crystal  symmetry  theory  remark  formation energy per atom [eV/atom]
defect stannite ZnGa2Se4  I-42m  N12  -  -0.6
Ta2Mo3C2N3  P3m1  DFT-PBEsol  -  -0.7
VInO2  R-3m  MS-B86bl  -  -1.7
tetragonal As3 Cs1 Mg4  P4/mmm, no. 123  DFT-r2SCAN  -  -0.8
KLaS2  P63/mmc  DFT-HSE06  doubtful: it includes the strain energy of another functional's geometry  -2.1
rhombohedral Cs1 O8 Rb1 S2 Sr1  R3m, no. 160  r2SCAN+D3(BJ)  -  -2.3
monoclinic Be1 Cd5 S4 Se2  Cm, no. 8  DFT-r2SCAN  -  -0.8
hexagonal Ca3 Mg3 Zn2  P-62m, no. 189  PBEsol+D3  doubtful: it includes the strain energy of another functional's geometry  -0.1
monoclinic Co1 Ru3  C2/m, no. 12  MACE-MPA-0 (machine-learned potential)  -  0.2
rhombohedral B6 V2 W1  R-3m, no. 166  DFT-r2SCAN  -  -0.6
hexagonal La1 Se2 Tl1  P63/mmc, no. 194  DFT-PBEsol  -  -1.4
monoclinic Au3 Ti2  C2/m, no. 12  MACE-MPA-0 (machine-learned potential)  -  -0.3